First-principles data

Ba4Sm4Zn2Ni2Mn2Fe2O21 in P-4m2 (element: Ni) was studied in PBEsol+U+V, where its average Hubbard interaction ⟨U⟩ by the linear-response (LR) method equals 8.61 eV, its linear-response inter-site V averaged over the ligands equals 1.19 eV and its d character of the VBM (PBEsol+U+V) equals 8 %.